Calculated properties

harmonic transition-state theory on RPBE//rev-vdW-DF2 predicts that dissociation of adsorbed CHNH₂ into CHNH* and H* on Al-terminated RuAl(100) has a log10 of the forward rate constant in s⁻¹ (200 °C) of 7.6, a log10 of the forward rate constant in s⁻¹ (300 °C) of 8.6, a log10 of the forward rate constant in s⁻¹ (400 °C) of 9.3 and a log10 of the backward rate constant in s⁻¹ (300 °C, per site at unit coverages) of 0.4.
RPBE//rev-vdW-DF2 predicts that the reaction Ta(CH3)Cl* → Ta(CH3)* + Cl* on Al-terminated Al3Ta(110) has an activation barrier from the adsorbed reactant of 0.78 eV.
rev-vdW-DF2 predicts that Mn_Al in Al(111) (site depth 4.7 Å) has a height of Mn above the clean surface's top atoms of -4.83 Å, a displacement of Mn from the lattice site of 0.13 Å, a distance from Mn to the nearest Al of 2.76 Å, a Bader charge of Mn of -0.48 e, a change in the slab's magnetic moment of 2.2 μB and a largest displacement of a host atom of 0.21 Å.
r²SCAN gives an O vacancy (V_{O}) in indium gallium zinc oxide (InGaZnO₄) in P2/m (ordered cation arrangement, at the O site with 3 In and 1 Zn nearest neighbours, mean distance 2.12 Å, net magnetization 0 μB in charge state +2 and 1 μB in charge state +1, metastable structure in charge state +2) (remark: one charge is never the lowest (negative U); such values missed their lab check) a relaxation energy (charge +2, from the geometry of charge +1) of 0.92 eV, a Huang Rhys factor (charge +2, from the geometry of charge +1) of 48, an effective phonon energy (charge +2, along the +2/+1 configuration coordinate) of 15 meV, an effective phonon energy (charge +1, along the +2/+1 configuration coordinate) of 13 meV and an emission width at 0 K (hole capture at charge +1) of 0.36 eV.
PBEsol ΔSCF on r2SCAN+rVV10 geometries gives an N atom (bonded to N) of intact adsorbed N2 on bare Ru(0001) (coverage 0.99 per nm²) a core-level N 1s binding energy (from the Fermi level, calibrated to one measured line) of 398.65 eV.
HSE06 gives Rh on Si's site in diamond cubic Si in Fd-3m (in its lowest form at each charge) a transition level above valence band (+1/0) of 0.59 eV, a pressure coefficient of the transition level's height above the valence band (+1/0) of -3 meV/GPa and a pressure coefficient of the transition level's depth below the conduction band (+1/0) of -14 meV/GPa. In experiments on Si (Fd-3m), the defect level below the conduction band is 0.57 eV (for Rh, donor, substitutional).
HSE06 predicts that a N self-interstitial (Nᵢ) in β-Si₃N₄ in P6₃/m (charge -2, spin 1/2, about C1 symmetry, nucleus: Si with 5 N at 1.77 to 1.86 Å, 1.79 Å from the atom with the most spin) (remark: this charge is never the stable one; the isotropic part lacks core polarization) has an isotropic ²⁹Si hyperfine coupling a of 42.3 MHz and an axial ²⁹Si hyperfine coupling b (A∥ = a + 2b) of -3.42 MHz.
r2SCAN+rVV10 predicts that the reaction Si-H + H2O → Si-OH + H2 of one molecule with one Si-H bond in silicon-rich hydrogenated amorphous silicon nitride (SiN:H) with 13% H (modelled as Si52N56H16) (at one 1.48 Å bond picked as typical, with the attacked Si bonded to 1 H, 2 N and 1 Si, and the leaving H to 1 Si) (remark: this method missed its lab check on reaction energies; the glass is a bond-switching model) has a free energy of reaction (each gas at 1 bar, with the by-product removed to the gas, 25 °C) of -1.00 eV, a free energy of reaction (each gas at 1 bar, with the by-product removed to the gas, 400 °C) of -0.86 eV and a free energy of reaction (each gas at 1 bar, with the by-product removed to the gas, 900 °C) of -0.72 eV.
rev-vdW-DF2 on r2SCAN+rVV10 geometries predicts that one Ar atom in amorphous sp²-BN (guest in the most stable position of one cell, its centre 3.05 Å from the nearest atom of the empty glass, nearest guest–host pair Ar–B at 3.09 Å) (remark: not checked against measurements; the glass is a bond-switching model) has a solution energy (from the free gas, negative if bound) of -0.25 eV.
unimolecular rate theory on r2SCAN-D4//PBE0-D3(BJ) predicts that gaseous Cu(dmap)2 (10 Pa in 100 Pa of N2, dmap: 1-dimethylamino-2-propoxide) (remark: the same calculation in ωB97M-V missed its lab check on main-group rates) has a log10 of the total one-step unimolecular decomposition rate in s⁻¹ (100 °C) of -6.3, a log10 of the total one-step unimolecular decomposition rate in s⁻¹ (200 °C) of -1.3, a log10 of the total one-step unimolecular decomposition rate in s⁻¹ (300 °C) of 1.3, a log10 of the total one-step unimolecular decomposition rate in s⁻¹ (400 °C) of 3.2 and a temperature at which the total one-step unimolecular decomposition rate reaches 0.01 s⁻¹ of 180 °C.
rev-vdW-DF2//r2SCAN+rVV10 predicts that H2S adsorbed on a free sheet of graphene (coverage 0.77 per nm², intact) (remark: not checked against measurements) has an adsorption energy (negative if bound) of -0.17 eV.
r²SCAN gives substitutional C on the Si sublattice at an anti-phase boundary on (110) in SiC in F4̄3m (with an in-plane translation away from the ideal structure, q = 0) a distance from C to its nearest atom (on the site nearest the fault plane) of 1.663 Å, a distance from C to its nearest atom (far from the fault) of 1.682 Å and a relaxation volume (far from the fault) of -9.6 Å³.
r2SCAN+rVV10//rev-vdW-DF2 gives *AlH₃Br → *AlH₃ + *Br over W(110) (remark: this method puts whole depositions too far uphill) a reaction energy (each species adsorbed separately) of -0.26 eV.
r2SCAN-D4//ωB97X-D3(BJ) predicts that dissociative electron attachment to gas-phase MoF₅(NH₂) yielding F⁻ and MoF₄(NH₂) (remark: not checked against measurements) has a thermochemical threshold energy at 0 K of 0.34 eV.
r2SCAN + Landauer transport predicts that the C11b MoSi2(110) / 4 atomic planes of bcc Ta(110) / C11b MoSi2(110) junction (layers given from bottom to top, coincidence supercell of 3:7:3 surface cells, strain ≤ 2.1%, close-packed directions rotated by 6° then 6° from one crystal to the next) (remark: this method missed its lab check on sharp joins of pure metals; an idealized interface; sensitive to the cell, as the crystal has few channels) has a specific resistance of 10.3 fΩ m², a mean electron reflection probability of 55.1 % and a Landauer conductance per area of 0.05328 ×10¹⁵ S/m².
r²SCAN predicts that a free-standing 0.46 nm thick (111) film of TiAl in P4/mmm (indices of the four-atom cell, 2 atomic layers, 300 K, current along [1-10]) (remark: not checked against measurements; a lower magnetic state may have been missed; magnetic here, unlike the bulk, perhaps spuriously) has a ballistic conductance per width (Fermi level shifted by -0.2 eV) of 2.94 G₀/nm, a ballistic conductance per width (Fermi level shifted by -0.1 eV) of 3.87 G₀/nm, a ballistic conductance per width (Fermi level shifted by +0.1 eV) of 4.69 G₀/nm and a ballistic conductance per width (Fermi level shifted by +0.2 eV) of 4.60 G₀/nm.